GGA-PBEsol gives monoclinic Pb6Se5Te (C2/m) a lowest optical phonon at the zone centre (negative if imaginary) of 31.63 cm⁻¹, a mean lattice thermal conductivity at 300 K of 1.188 W/(m K) and a mean lattice thermal conductivity at 300 K with a single isotope of each element of 1.190 W/(m K).
HSE predicts that tetragonal SrLa2Hg3 (P4/mmm) (shear strain of +3% between the [100] and [001] directions) has a lowest optical phonon at the zone centre (negative if imaginary) of 39.37 cm⁻¹.
GGA-PBEsol predicts that Ga3Al5P8 (P3m1) has a lowest optical phonon at the zone centre (negative if imaginary) of 41.23 cm⁻¹, a mean lattice thermal conductivity at 300 K of 39.85 W/(m K), a lattice thermal conductivity across the c axis at 300 K of 46.02 W/(m K), a lattice thermal conductivity along the c axis at 300 K of 27.51 W/(m K) and a mean lattice thermal conductivity at 300 K with a single isotope of each element of 40.58 W/(m K).
GGA-PBEsol gives rhombohedral ScAuTe2 (R-3m) a lowest optical phonon at the zone centre (negative if imaginary) of 43.21 cm⁻¹.
HSE gives rhombohedral InAl3As2Sb2 (R3m) (at 6 GPa) a lowest optical phonon at the zone centre (negative if imaginary) of 38.80 cm⁻¹.
r²SCAN predicts that tetragonal Fe5S4 (I4/m) has a lowest optical phonon at the zone centre (negative if imaginary) of 107.3 cm⁻¹.
MACE-MPA-0+D3(BJ) (machine-learned potential) predicts that trigonal Tl2Ga2S3Te (P3m1) (at 1 GPa) has a lowest optical phonon at the zone centre (negative if imaginary) of 13.39 cm⁻¹.
MACE-MPA-0 (machine-learned potential) gives rhombohedral Ti2V3Pd (R-3m) (constrained to the Ti2V3Ni lattice) a lowest optical phonon at the zone centre (negative if imaginary) of 114.8 cm⁻¹.
r²SCAN gives hexagonal aluminum antimonide (P63/mmc) a lowest optical phonon at the zone centre (negative if imaginary) of 111.7 cm⁻¹.
GGA-PBEsol predicts that hexagonal magnesium diboride has a lowest optical phonon at the zone centre (negative if imaginary) of 340.6 cm⁻¹.
GGA-PBEsol predicts that rhombohedral Ca2LaBiO6 (R-3) has a lowest optical phonon at the zone centre (negative if imaginary) of 125.7 cm⁻¹, a mean electronic relative permittivity of 4.596, a long-wavelength refractive index (mean over directions) of 2.144 and a birefringence (extraordinary less ordinary index) of -0.002.
HSE predicts that cubic V2MoCr (F-43m) (ε_biax = -1.5% in the (001) plane) has a lowest optical phonon at the zone centre (negative if imaginary) of 244.6 cm⁻¹.
HSE gives orthorhombic Nb2TiC3 (Immm) a lowest optical phonon at the zone centre (negative if imaginary) of 188.6 cm⁻¹.
HSE gives TiPdCuIn (F-43m) a lowest optical phonon at the zone centre (negative if imaginary) of 116.7 cm⁻¹.
PET-MAD-S 1.6 (machine-learned potential) gives hexagonal HfAg2 (P6/mmm) a lowest optical phonon at the zone centre (negative if imaginary) of 41.34 cm⁻¹.
PET-MAD-S 1.6+D3(BJ) (machine-learned potential) gives trigonal In2Al2AsBi3 (P3m1) (constrained to the In2Al2AsSb3 lattice) a lowest optical phonon at the zone centre (negative if imaginary) of 17.58 cm⁻¹.
r²SCAN gives rhombohedral InGaAl2O6 (R-3) (+0.5% strain applied along the [0001] axis) a lowest optical phonon at the zone centre (negative if imaginary) of 123.7 cm⁻¹, a mean lattice thermal conductivity at 300 K of 9.296 W/(m K), a lattice thermal conductivity across the c axis at 300 K of 10.24 W/(m K), a lattice thermal conductivity along the c axis at 300 K of 7.415 W/(m K) and a mean lattice thermal conductivity at 300 K with a single isotope of each element of 9.314 W/(m K).
GGA-PBEsol predicts that W3Rh5 (Amm2) has a lowest optical phonon at the zone centre (negative if imaginary) of 101.2 cm⁻¹, an electron-phonon coupling constant λ of 0.416 and an electrons' mean free path at 300 K of 4.982 nm.
MACE-MPA-0+D3(BJ) (machine-learned potential) gives trigonal Hf2Sn3S10 (P-3m1) a lowest optical phonon at the zone centre (negative if imaginary) of 15.80 cm⁻¹.
GGA-PBEsol predicts that rhombohedral Al5P3As2 (R3m) (ε_biax = +1.2% in the (0001) plane) has a lowest optical phonon at the zone centre (negative if imaginary) of 55.45 cm⁻¹, a mean lattice thermal conductivity at 300 K of 41.44 W/(m K), a lattice thermal conductivity across the c axis at 300 K of 49.12 W/(m K) and a mean lattice thermal conductivity at 300 K with a single isotope of each element of 41.44 W/(m K).
PET-OMAD-S (machine-learned potential) predicts that orthorhombic BePb4S5 (Immm) has a lowest optical phonon at the zone centre (negative if imaginary) of -292.0 cm⁻¹.
GGA-PBEsol predicts that Al4CO4 (Cmc21) (+1% uniaxial strain along [010]) has a lowest optical phonon at the zone centre (negative if imaginary) of 149.2 cm⁻¹, a mean electronic relative permittivity of 3.353 and a long-wavelength refractive index (mean over directions) of 1.831. When unstrained Al4CO4 (orthorhombic) is measured, the refractive index is 2.01 (at 589 nm, greatest principal value).
HSE predicts that tetragonal LaLuCu2O2Te2 (P4mm) has a lowest optical phonon at the zone centre (negative if imaginary) of 46.14 cm⁻¹.
GGA-PBEsol predicts that cubic sodium hexafluorotantalate (Fm-3m) has a lowest optical phonon at the zone centre (negative if imaginary) of 21.63 cm⁻¹, a mean electronic relative permittivity of 1.850, a long-wavelength refractive index (mean over directions) of 1.360 and a birefringence (extraordinary less ordinary index) of 0.000.